Computed values

Q: What does LDA give for DyAuPb [#216]?
A: The total magnetic moment per atom is 1.61 μB/atom.

In the lab, unstrained SiO2 (phase not stated) shows a band gap of 9.0 eV (indirect).
Task: estimate the DD-RSH-CAM result for α-cristobalite SiO2 [P41212] (+4.5% shear strain between [001] and [110]).
Answer: computed energy gap 10.73 eV

Q: What does PET-OMAD-S (machine-learned potential) give for RbRhS$_2$ [#160]?
A: The E$_{form}$ is -0.79 eV per atom.

Q: What does HSE06 give for FeGe2F6 [P-1] (-3% biaxial strain in the (001) plane)?
A: The total magnetic moment per atom is 0.44 μB/atom.

Q: What does r²SCAN give for UPd4Sn [F-43m]?
A: The total magnetic moment per atom is 0.43 μB/atom.

Q: What does HSE06 give for ordered Hf$_{1.5}$Ti$_{1.5}$Ir [#155]?
A: The electronic DOS in a window of about ±0.2 eV centered on the Fermi energy is 0.812 states/eV per atom.

Task: estimate the r²SCAN result for Ni$_5$Co$_2$Sn [#139] (at a pressure of 5 GPa).
Answer: mean atomic volume 11.4 Å^3/atom

Task: estimate the PBEsol result for Hf$_2$ZrCo$_9$ [#166].
Answer: E$_{form}$ -0.32 eV per atom

Q: What does HSE12 give for Hf$_3$Si$_5$Ge [#5]?
A: The electronic DOS in a window of about ±0.2 eV centered on the Fermi energy is 0.271 states/eV per atom.

Task: estimate the WC result for SrHOF [#186] (shear strain of +3% between the [1-100] and [11-20] directions).
Answer: strain energy E$_s$ 0.459 meV/atom and shear stress 0.368 GPa

Task: estimate the B3PW91 result for LiSr$_2$CuO$_4$ [#123] (constrained to the LiSr$_2$AgO$_4$ lattice).
Answer: computed direct band gap 2.471 eV

Q: What does PET-MAD-S 1.6+D3(BJ) (machine-learned potential) give for PAt3 [R-3] (remark: doubtful: it relaxed to a cell whose proportions differ from the given one's by over 8%)?
A: The arithmetic mean of the Voigt and Reuss shear moduli is 5.97 GPa, the Hill Young's modulus E$_H$ is 14.48 GPa, the c$_{11}$ is 19.28 GPa, the c$_{12}$ is 4.50 GPa, the c$_{13}$ is 3.38 GPa and the c$_{33}$ is 15.25 GPa.